First-principles data

- hexagonal ZrB2 in P6/mmm, solute V atoms, chemical potentials bounded by the elemental phases or spontaneous vacancy formation, competing compounds not considered: PBEsol on r2SCAN geometries (remark: not checked against measurements; may not be converged with the cell's size; this route is in doubt) Zr-rich equilibrium activation enthalpy of interstitial diffusion, with its most stable site as the zero of energy 9.12 eV, B-rich equilibrium activation enthalpy of interstitial diffusion, with its most stable site as the zero of energy 12.36 eV